Simulation summary

PBE0-D3(BJ)/SMD//B3LYP-D4 gives H₂SO₄ attack on a Si(OSiH₃)₂(OH)-OSiH₃ cluster representing SiO₂ with Si–O bond rupture in aqueous medium (3 further explicit waters, etchant at 1 mol/L, its parts already together, associative path) (remark: this method missed its lab check; in ωB97M-V/SMD it lies below a neighboring minimum, so is no barrier from that side) a G_rel(TS2) at 25 °C (Si–O bond rupture, isolated reactants = 0) of 71.1 kJ/mol.
PBE0-D3(BJ)/SMD//B3LYP-D4 predicts that the aqueous cleavage of the Si-O bond of Si(OH)-O at a bridgehead of the cage Si(OSiH2O)3SiH (a cluster model of SiO2) by HF (3 further explicit waters, etchant at 1 mol/L, associative path) (remark: this method missed its lab check; in ωB97M-V/SMD it lies below a neighboring minimum, so is no barrier from that side) has a ΔG(TS2, Si–O cleavage + H transfer) vs. separated reactants at 25 °C of 46.8 kJ/mol.
PBE0-D3(BJ)/SMD//B3LYP-D4 gives the aqueous cleavage of the Si-O bond of Si(OH)2-O in the ring Si(OH)2O(SiH2O)2 (a cluster model of strained SiO2) by HF (3 further explicit waters, etchant at 1 mol/L, associative path) (remark: this method missed its lab check; in ωB97M-V/SMD it lies below a neighboring minimum, so is no barrier from that side) a ΔG(TS2, Si–O cleavage + H transfer) vs. separated reactants at 25 °C of 45.0 kJ/mol.
r2SCAN-D4/SMD//B3LYP-D4 gives the Zr-N bond-breaking reaction in wet etching of an oxidized zirconium nitride surface (modeled as the cluster Zr(OH)₃-NHZr(OH)₃) by aqueous HF (3 further explicit waters, etchant at 1 mol/L, a path on which the metal first binds the new group) (remark: this method missed its lab check; no saddle was found, so a constrained structure stands in for it; includes the metal's uptake of water; the metal may hold too few waters; forms with a further bridge, which can be much lower, were left out) a G_rel(TS2) at 25 °C (Zr–N bond rupture, isolated reactants = 0) of -121.4 kJ/mol.
ωB97M-V/C-PCM//B3LYP-D4 predicts that the H₃O⁺-assisted cleavage of the Si–N bond of Si(OH)₃-NHSiF₃ (a Si3N4 model cluster) by HF in water (3 further explicit waters, etchant at 1 mol/L, its parts already together, associative path) (remark: this method missed its lab check; in ωB97M-V/SMD it lies below a neighboring minimum, so is no barrier from that side) has a Gibbs free energy of the second transition state (H transfer) relative to the separated reactants at 25 °C of 38.0 kJ/mol.
ωB97M-V/C-PCM//B3LYP-D4 predicts that acidic Ga–As hydrolysis (cluster: Ga(OH)₂(H₂O)-AsH₂, model for: GaAs, etchant: aq. H₃O⁺) (6 further explicit waters, etchant at 1 mol/L, hydrolysis) (remark: this method missed its lab check; in ωB97M-V/SMD it lies below a neighboring minimum, so is no barrier from that side; includes the metal's uptake of water; the metal may hold too few waters) has a G_rel(TS2) at 25 °C (Ga–As bond rupture, isolated reactants = 0) of 3.5 kJ/mol.
LC-ωPBE-D3(BJ)/SMD//B3LYP-D4 predicts that HF₂⁻-mediated Ge–O bond breaking with NH₄⁺ participation in the GeO₂ model compound Ge(OH)₃-OGe(OH)₃ in water (3 further explicit waters, etchant at 1 mol/L, its parts already together, associative path) (remark: this method missed its lab check; in ωB97M-V/SMD it lies below a neighboring minimum, so is no barrier from that side) has a Gibbs free energy of the second transition state (H transfer) relative to the separated reactants at 25 °C of 10.7 kJ/mol.
ωB97M-V/C-PCM//B3LYP-D4 predicts that Si–Si bond cleavage in the silicon cluster model SiH₂(SiH₃)-SiH₃ by OH⁻ in the presence of N(CH₃)₄⁺ in aqueous solution (3 further explicit waters, etchant at 1 mol/L, its parts already together, associative path) (remark: this method missed its lab check; no saddle was found, so a constrained structure stands in for it) has a ΔG(separated reactants → TS2) for Si–Si bond cleavage at 25 °C of 38.1 kJ/mol.
ωB97M-V/SMD//B3LYP-D4 predicts that the aqueous cleavage of the In-O bond of In(OH)2(H2O)-OSn(OH)3 (a cluster model of an oxide of In, Ga, Zn or Sn, such as IGZO or ITO) by oxalic acid (3 further explicit waters, etchant at 1 mol/L, a path on which the metal first binds the new group) (remark: this method missed its lab check; no saddle was found, so a constrained structure stands in for it; includes the metal's uptake of water; the metal may hold too few waters; forms with a further bridge, which can be much lower, were left out) has a ΔG of TS2 vs. separated reactants (In–O formation, 25 °C) of -13.6 kJ/mol.
DLPNO-CCSD(T)/CBS//B3LYP-D4 plus ωB97M-V/SMD solvation gives the aqueous cleavage of the B-O bond of [B(OH)F2-OSiH3]⁻ (a cluster model of borosilicate glass) by water (3 further explicit waters, in pure water, dissociative path) (remark: this method missed its lab check; no saddle was found, so a constrained structure stands in for it; in ωB97M-V/SMD it lies below a neighboring minimum, so is no barrier from that side) a ΔG of TS2 vs. separated reactants (B–O formation, 25 °C) of 89.5 kJ/mol.
DLPNO-CCSD(T)/CBS//B3LYP-D4 plus ωB97M-V/SMD solvation predicts that the aqueous cleavage of the Si-Si bond of SiH2(OH)-SiH3 (a cluster model of silicon) by water (3 further explicit waters, in pure water, direct path with no adduct) (remark: this method missed its lab check; in ωB97M-V/SMD it lies below a neighboring minimum, so is no barrier from that side) has a ΔG(TS2, 2 H transfers) vs. separated reactants at 25 °C of 88.7 kJ/mol.
LC-ωPBE-D3(BJ)/SMD//B3LYP-D4 predicts that acid attack by aqueous H₃O⁺ on the silicon nitride model cluster SiF₃-N(SiH₃)₂ with hydrolysis of its Si–N bond (3 further explicit waters, etchant at 1 mol/L, associative path) (remark: this method missed its lab check; in ωB97M-V/SMD it lies below a neighboring minimum, so is no barrier from that side) has a ΔG(TS2, 2 H transfers) vs. separated reactants at 25 °C of 57.9 kJ/mol.
LC-ωPBE-D3(BJ)/SMD//B3LYP-D4 gives the aqueous cleavage of the Si-N bond of Si(NH2)3-NHSiH3 (a cluster model of silicon nitride) by NH2OH (by its O) (3 further explicit waters, etchant at 1 mol/L, associative path) (remark: this method missed its lab check; in ωB97M-V/SMD it lies below a neighboring minimum, so is no barrier from that side) a Gibbs free energy of the second transition state (H transfer) relative to the separated reactants at 25 °C of 41.0 kJ/mol.
r2SCAN-D4/SMD//B3LYP-D4 predicts that OH⁻-mediated Si–N bond breaking in the SiF₃-NH₂ cluster model of silicon nitride in water (3 further explicit waters, etchant at 1 mol/L, associative path) (remark: this method missed its lab check; in ωB97M-V/SMD it lies below a neighboring minimum, so is no barrier from that side) has a ΔG(TS2, 2 H transfers) vs. separated reactants at 25 °C of -1.6 kJ/mol and a G(TS4) − G(separated reactants) for H transfer at 25 °C of -55.8 kJ/mol.
LC-ωPBE-D3(BJ)/SMD//B3LYP-D4 gives HF attack on a Si(OSiH₃)(OH)₂-OSiH₃ cluster representing SiO₂ with Si–O bond rupture in aqueous medium (4 further explicit waters, etchant at 1 mol/L, associative path) (remark: this method missed its lab check; in ωB97M-V/SMD it lies below a neighboring minimum, so is no barrier from that side) a Gibbs free energy of the second transition state (H transfer) relative to the separated reactants at 25 °C of 49.3 kJ/mol and a free energy of the third transition state (Si-O bond breaking) with respect to the isolated reactants at 25 °C of 49.7 kJ/mol.
PBE0-D3(BJ)/SMD//B3LYP-D4 gives neutral Ga–P bond hydrolysis in GaCl₂(H₂O)–PH₂ (GaP cluster model) in water (3 further explicit waters, in pure water, hydrolysis) (remark: this method missed its lab check; in ωB97M-V/SMD it lies below a neighboring minimum, so is no barrier from that side; includes the metal's uptake of water; the metal may hold too few waters) a G_rel(TS2) at 25 °C (Ga–P bond rupture, isolated reactants = 0) of 16.9 kJ/mol.
LC-ωPBE-D3(BJ)/SMD//B3LYP-D4 gives Si–O bond cleavage in Si(OSiH₃)(OH)₂-OSiH₃ (SiO₂ cluster model) by HF with HCl in aqueous solution (3 further explicit waters, etchant at 1 mol/L, its parts already together, associative path) (remark: this method missed its lab check; in ωB97M-V/SMD it lies below a neighboring minimum, so is no barrier from that side) a Gibbs free energy of the second transition state (H transfer) relative to the separated reactants at 25 °C of 40.6 kJ/mol and a free energy of the H-transfer transition state TS3 relative to the isolated reactants at 25 °C of 38.6 kJ/mol.
LC-ωPBE-D3(BJ)/SMD//B3LYP-D4 gives F⁻-induced rupture of the Si–Si bond in the model SiGe cluster SiH₂(OH)-Si(SiH₃)₂GeH₃ in water (3 further explicit waters, etchant at 1 mol/L, associative path) (remark: this method missed its lab check; in ωB97M-V/SMD it lies below a neighboring minimum, so is no barrier from that side; the vibrations don't confirm a saddle) a ΔG(separated reactants → TS2) for Si–Si bond cleavage at 25 °C of 46.8 kJ/mol.
ωB97M-V/C-PCM//B3LYP-D4 predicts that the aqueous cleavage of the Si-C bond of Si(OH)2F-CH2SiH3 (a cluster model of SiC or SiCO) by acid hydrolysis with H3O⁺ (3 further explicit waters, etchant at 1 mol/L, direct path with no adduct) (remark: this method missed its lab check; no saddle was found, so a constrained structure stands in for it; probably too high, as the hydronium must stay beside the bond) has a Gibbs energy of the second transition state relative to the separated reactants (Si-O forms, Si-C breaks and H transfer, 25 °C) of 169.7 kJ/mol.
PBE0-D3(BJ)/SMD//B3LYP-D4 gives H₃PO₄ attack on a Si(OSiH₃)₂(OH)-OH cluster representing SiO₂ with Si–O bond rupture in aqueous medium (3 further explicit waters, etchant at 1 mol/L, associative path) (remark: this method missed its lab check; in ωB97M-V/SMD it lies below a neighboring minimum, so is no barrier from that side) a Gibbs free energy of the second transition state (H transfer) relative to the separated reactants at 25 °C of 51.2 kJ/mol.
LC-ωPBE-D3(BJ)/SMD//B3LYP-D4 predicts that the aqueous cleavage of the Si-O bond of Si(OSiH3)(OH)2-OSiH3 (a cluster model of SiO2) by water (helped by H2PO4⁻) (3 further explicit waters, etchant at 1 mol/L, associative path) (remark: this method missed its lab check; in ωB97M-V/SMD it lies below a neighboring minimum, so is no barrier from that side) has a Gibbs free energy of the second transition state (H transfer) relative to the separated reactants at 25 °C of 52.7 kJ/mol.
LC-ωPBE-D3(BJ)/SMD//B3LYP-D4 predicts that ethylenediamine-promoted hydrolytic cleavage of the Si–N bond of Si(NHSiH₃)₂F-NHSiH₃ (a cluster representing silicon nitride) in water (3 further explicit waters, etchant at 1 mol/L, associative path) (remark: this method missed its lab check; in ωB97M-V/SMD it lies below a neighboring minimum, so is no barrier from that side) has a Gibbs free energy of the second transition state (H transfer) relative to the separated reactants at 25 °C of 25.6 kJ/mol.
r2SCAN-D4/SMD//B3LYP-D4 gives the aqueous cleavage of the Si-O bond of Si(OH)3-OAl(OH)3⁻ (a cluster model of a silicate of Al) by OH⁻ (3 further explicit waters, etchant at 1 mol/L, associative path) (remark: this method missed its lab check; in ωB97M-V/SMD it lies below a neighboring minimum, so is no barrier from that side; continuum solvation is poor at so high a charge; includes the metal's uptake of water; the metal may hold too few waters; forms with a further bridge, which can be much lower, were left out) a Gibbs free energy of the second transition state (H transfer) relative to the separated reactants at 25 °C of 59.8 kJ/mol and a free energy of the third transition state (Si-O bond breaking) with respect to the isolated reactants at 25 °C of 67.4 kJ/mol.
ωB97M-V/C-PCM//B3LYP-D4 predicts that Si–O bond scission in aqueous Si(OSiH₃)₂F-OSiH₃, a molecular model of SiO₂, by H2O with the aid of NH₃ (3 further explicit waters, etchant at 1 mol/L, associative path) (remark: this method missed its lab check; in ωB97M-V/SMD it lies below a neighboring minimum, so is no barrier from that side) has a ΔG(TS2, 2 H transfers) vs. separated reactants at 25 °C of 58.6 kJ/mol and a Gibbs free energy of TS3 (Si-O bond cleavage and H transfer) relative to the separated reactants at 25 °C of 56.2 kJ/mol.